Calculated properties

Crystal, Space group, Functional, Computed band gap [eV]
CeS2 (cerium disulfide), "Fm-3m, cubic", r2SCANh, 1.58